Zn2GeS4 [I-4] was studied in HSE06, where its calculated least direct gap equals 3.14 eV.
Cs3Li2Pb2Cl13 [C2] was studied in r2SCAN+rVV10, where its calculated least direct gap equals 0.24 eV.
Ca2CdF6 [Immm] was studied in HSE06, where its calculated least direct gap equals 7.28 eV.
Cd4OF6 [P-43m] was studied in r²SCAN, where its calculated least direct gap equals 1.10 eV.
Cs5GdO4 [Cmc21] was studied in r²SCAN, where its calculated least direct gap equals 2.06 eV.
Within HSE06, CsAlSiO4 [P63] is found to have a calculated least direct gap of 6.50 eV.
Within HSE06, UTaO5F [P21/m] is found to have a calculated least direct gap of 3.72 eV.
RbYO2 [P63/mmc] was studied in HSE06, where its calculated least direct gap equals 5.43 eV.
Within HSE06, Cs2PtAs2 [Cmcm] is found to have a calculated least direct gap of 1.60 eV.
Within r²SCAN, Rb2BeTiO4 [F-43m] is found to have a calculated least direct gap of 4.57 eV.
Within r²SCAN, cubic RbCdF3 [Pm-3m] is found to have a calculated least direct gap of 5.62 eV.
Within HSE06, ZrP2S7 [Fddd] is found to have a calculated least direct gap of 2.53 eV.
Within HSE06, NaLiAl2O4 [R-3m] is found to have a calculated least direct gap of 7.43 eV, a density of 3.54 g/cm³ and an energy above competing phases of 27 meV/atom.
CsRbSc2O4 [P2/m] was studied in r2SCAN+rVV10, where its calculated least direct gap equals 3.12 eV.
Within HSE06, Y2O2(CO3) [C2/c] is found to have a calculated least direct gap of 6.16 eV.
Within HSE06+D3, Y2O2BrCl [P4mm] is found to have a calculated least direct gap of 6.07 eV and a density of 5.17 g/cm³.